DFT results

formula; system; functional; remark; ⁶⁹Ga A-tensor eigenvalue of least magnitude [MHz]; intermediate-magnitude principal value of the ⁶⁹Ga hyperfine tensor [MHz]; ⁶⁹Ga A-tensor eigenvalue of largest magnitude [MHz]
hexagonal GaN; Ga_{N} defect, charge +1, spin 3/2, about C3v symmetry, nucleus: Ga with 3 N at 1.92 Å and 1 Ga at 2.34 Å, 2.34 Å from the atom with the most spin; DFT-HSE06; the isotropic part lacks core polarization; 31.4; 31.4; 103